* RuAl (space group Pm3̄m), Mn_Ru defect: r2SCAN + defect scattering theory (remark: not checked against measurements; the functionals differ widely) residual resistivity in the dilute limit 4.64 μΩ cm per at.%
* 4H-SiC (space group P6₃mc), O_C–C_Si complex, 4H host, defect with charge +2 and Cs point-group symmetry: RPBE at r2SCAN's lattice mean distance from C to 3 C neighbours (for the defect's C) 1.523 Å, mean distance from O to 3 Si neighbours (for the defect's O) 1.849 Å
* quartz (SiO₂) (space group P3₂21), Cuᵢ–S_O complex, net charge +1 e: DFT-r2SCAN Bader charge of Si (one atom 2.2 Å from the defect's centre) 3.15 e, Bader charge of Si (one atom 2.3 Å from the defect's centre) 3.15 e, Bader charge of O (one atom 2.5 Å from the defect's centre) -1.63 e, Bader charge of O (mean over 2 atoms 2.8 Å from the defect's centre) -1.62 e, Bader charge of O (one atom 2.9 Å from the defect's centre) -1.59 e, Bader charge of O (one atom 3.0 Å from the defect's centre) -1.62 e
* α-Al2O3 (space group R-3c), interstitial Cu, charge 0, spin 1/2, about C1 symmetry, nucleus: O with 4 Al at 1.87 to 2.00 Å, 1.89 Å from the atom with the most spin: DFT-HSE06 (remark: this charge is never the stable one) isotropic ¹⁷O hyperfine coupling a -30.6 MHz, axial ¹⁷O hyperfine coupling b (A∥ = a + 2b) -2.31 MHz, quadrupole coupling eQVzz/h of ¹⁷O 2.85 MHz, field-gradient asymmetry η 0.24, net spin on the atom (in its Voronoi cell) 0.017 electrons, net s spin on the atom (in its PAW sphere) 0.003 electrons
* surface reaction AlH(CH₃)_ads → Al(CH₃)_ads + H_ads on IrAl(110), Al/Ir termination: harmonic transition-state theory on RPBE//rev-vdW-DF2 log10 of the backward rate constant in s⁻¹ (300 °C, per site at unit coverages) 11.0
* Ir (space group Fm3̄m), Irᵢ defect, near-⟨100⟩ Ir-Ir split interstitial on the Ir site: PBEsol + dilute-defect thermodynamics with r2SCAN vibrations (remark: not checked against measurements) log10 of the equilibrium concentration per lattice site at 400 °C -59.0
* reaction Rh(acac)(CO)2* → Rh(CH3C(O)CHC(CH2)O)(CO)2* + H* on Rh(111) precovered with 6.4 CH3 per nm², 1.57 nm² cell, acac: acetylacetonate: rev-vdW-DF2 (remark: the barrier may be too high, as the path starts above the reactants' lowest state) C-H distance in the transition state (breaking bond) 1.54 Å, magnitude of the transition state's imaginary frequency (rigid slab) 954 cm-1, net Bader charge on the adsorbate in the transition state -0.67 e, zero-point correction to the forward barrier -0.18 eV
* an O vacancy near the interface of amorphous Al2O3 on amorphous InGaZn4O7, 1.0 Å into the amorphous InGaZn4O7 from interface 1, at a site bonded to 1 Al + 2 Ga + 1 Zn: DFT-HSE06 (remark: one site in one model; a metastable level; the glass itself may hold the carrier; not converged with the cell's size; this method missed its lab check; includes rebonding) vertical level above valence band of amorphous InGaZn4O7 (charge 0 to +1) 0.24 eV, relaxation energy after the vertical transition (charge 0 to +1) 1.63 eV, mass-weighted displacement ΔQ between the charge states (+1/0) 30.5 amu^½ Å